Computed values

r2SCAN+U gives monoclinic O4 V3 (space group C2/c) an E(lowest non-altermagnetic order) − E(lowest altermagnetic order) of -14.8 meV per magnetic atom.
r2SCAN+U predicts that tetragonal O4 Tc1 Ti1 (space group P-42_1m) has an E(lowest non-altermagnetic order) − E(lowest altermagnetic order) of -1.8 meV per magnetic atom.
r²SCAN gives tetragonal Fe1 Li1 N2 Sr2 (space group P4_2/mmc) an E(lowest non-altermagnetic order) − E(lowest altermagnetic order) of -12.5 meV per magnetic atom.
r2SCAN+U predicts that tetragonal Cu2 Ni5 O8 (space group I4/m) has an E(lowest non-altermagnetic order) − E(lowest altermagnetic order) of -68.9 meV per magnetic atom.
r2SCAN+U gives orthorhombic Al1 O4 V2 (space group Imma) an E(lowest non-altermagnetic order) − E(lowest altermagnetic order) of -14.3 meV per magnetic atom.
r²SCAN gives orthorhombic Ge1 Mn1 Pd1 (space group Pnma) an E(lowest non-altermagnetic order) − E(lowest altermagnetic order) of -48.7 meV per magnetic atom.
r2SCAN+U+rVV10 gives tetragonal CuAl2O4 (copper(II) aluminate) (space group P4_2/mcm) an E(lowest non-altermagnetic order) − E(lowest altermagnetic order) of -0.4 meV per magnetic atom.
r²SCAN gives Co2NiGa4 (space group I4/mmm) an E(lowest non-altermagnetic order) − E(lowest altermagnetic order) of -21.8 meV per magnetic atom.
r2SCAN+U predicts that monoclinic vanadium trioxide has an E(lowest non-altermagnetic order) − E(lowest altermagnetic order) of -15.9 meV per magnetic atom.
r²SCAN gives CuFeVO5 (space group Pnma) an E(lowest non-altermagnetic order) − E(lowest altermagnetic order) of -30.7 meV per magnetic atom.
r²SCAN predicts that tetragonal Ba1 Cu2 O3 (space group I4_1/amd) has an E(lowest non-altermagnetic order) − E(lowest altermagnetic order) of -8.9 meV per magnetic atom.
r2SCAN+U gives monoclinic Ce1 Cl3 F3 Mn1 (space group Cc) an E(lowest non-altermagnetic order) − E(lowest altermagnetic order) of -2.2 meV per magnetic atom.
r2SCAN+U predicts that tetragonal Cu2 O4 Th1 (space group I4_1/a) has an E(lowest non-altermagnetic order) − E(lowest altermagnetic order) of -0.1 meV per magnetic atom.